DFT results

compound  space group  system  functional  remark  smallest-magnitude principal component of A(²⁷Al) [MHz]  intermediate-magnitude principal value of the ²⁷Al hyperfine tensor [MHz]  largest-magnitude principal value of the ²⁷Al hyperfine tensor [MHz]
alpha-aluminum oxide  #167  point defect As_Al, charge +1, spin 1/2, about C3 symmetry, nucleus: Al with 6 O at 1.83 to 1.98 Å, 3.53 Å from the atom with the most spin, mean of 3 alike  HSE06 hybrid DFT  this charge is never the stable one; the isotropic part lacks core polarization  0.34  0.59  2.78